Computed values

| Compound | Space group | Method | Result |
|---|---|---|---|
| tetragonal Cu2ZnHfTe4 | P-42m | r2SCAN+D4 | ρ_calc 6.48 g/cm3; E_hull (compound itself excluded from the hull) 214 meV/atom |
| cubic Nb3Sb4Te3 | Im-3m | r²SCAN | average volume per atom 24.2 A^3/atom |
| delafossite CuGaO2 | R-3m | HSE06+D3 | formation energy from the elements -1.43 eV/atom |
| PtIn6Ga2O8 | Fm-3m | r²SCAN | magnetization M 0.00 Bohr magnetons per atom |